DFT results

When Sc3HfP4 (Cmmm) is calculated with r2SCAN, the formation energy is -1.66 eV/atom.

We ran r2SCAN on hexagonal hafnium tin phosphide Hf2SnP (P6_3/mmc) and found that its formation energy is -0.89 eV/atom.

We ran r2SCAN on orthorhombic calcium lanthanum palladium arsenide CaLa2Pd4As4 (Pmmm) and found that its formation energy is -1.12 eV/atom.

When tetragonal Ca-Pt-Ga compound CaPt3Ga4 (P4/mmm) is calculated with r2SCAN, the formation energy is -0.79 eV/atom.

We ran r2SCAN+rVV10 on orthorhombic barium lanthanum gold telluride BaLaAuTe3 (Pnma) and found that its formation energy is -1.53 eV/atom.

When rhombohedral B2O6PuSr (R-3) is calculated with r2SCAN, the formation energy is -3.07 eV/atom.

We ran r2SCAN on monoclinic Sr-Ag-Al compound Sr2Ag2Al (C2/m) and found that its formation energy is -0.26 eV/atom.

We ran r2SCAN+rVV10 on orthorhombic AuSeSrTe2Y (Cmcm) and found that its formation energy is -1.48 eV/atom.

We ran r2SCAN on orthorhombic Ba-Pt-Sn compound Ba3Pt2Sn7 (Cmmm) and found that its formation energy is -0.67 eV/atom.

When monoclinic F8OPSb (P2_1/c) is calculated with r2SCAN+rVV10, the formation energy is -2.58 eV/atom.

When tetragonal cesium gold hydride Cs8Au5H (I-4) is calculated with r2SCAN, the formation energy is -0.27 eV/atom.

We ran r2SCAN+rVV10 on La4PBr5 (C2/m) and found that its formation energy is -2.00 eV/atom.